Calculated properties

According to HSE06, SrCa$_{2}$Cd$_{3}$O$_{6}$ in C2/m has a mean bond length at the Ca site for 6-fold coordination of 2.387 Å and a mean bond length at the Cd site for 6-fold coordination of 2.391 Å. At the r2SCAN level, Ca$_{6}$SSe$_{5}$ in C2/m shows a mean bond length at the Ca site for 6-fold coordination of 2.948 Å. At the HSE06 level, Ba$_{3}$CaSbTe$_{2}$Cl in Immm shows a mean bond length at the Ca site for 6-fold coordination of 3.354 Å. At the HSE06 level, Ca$_{2}$MgVO$_{4}$ in Cmmm (remark: not the ground state) shows a mean bond length at the Ca site for 6-fold coordination of 2.278 Å.